{"formula": "monoclinic ordered Pd₂Al₁.₅Ga₁.₅", "sg": "P2/c", "xc": "DFT (r2SCAN)", "energy of formation [eV per atom]": -0.7}
{"formula": "tetragonal Na₂CdGeO₄", "sg": "I4̄", "xc": "DFT-LDA", "remark": "doubtful: it includes the strain energy of another functional's geometry", "energy of formation [eV per atom]": -1.8}
{"formula": "InSeS", "sg": "P21/c", "xc": "DFT (PBEsol)", "energy of formation [eV per atom]": -0.4}
{"formula": "Cd3SSeTe", "sg": "Imm2", "xc": "DFT (PBEsol)", "energy of formation [eV per atom]": -0.5}
{"formula": "SrSnSe2", "sg": "Cm", "xc": "WC", "energy of formation [eV per atom]": -1.3}
{"formula": "tetragonal WCo₂Ni", "sg": "P4/mmm", "xc": "vdW-DF-C09", "energy of formation [eV per atom]": -0.1}
{"formula": "orthorhombic CCl₂F₂", "sg": "Fdd2", "xc": "rev-vdW-DF2", "energy of formation [eV per atom]": -1.1}
{"formula": "rhombohedral FePd₂Au", "sg": "R3̄m", "xc": "PET-OMat-S (machine-learned potential)", "energy of formation [eV per atom]": -0.1}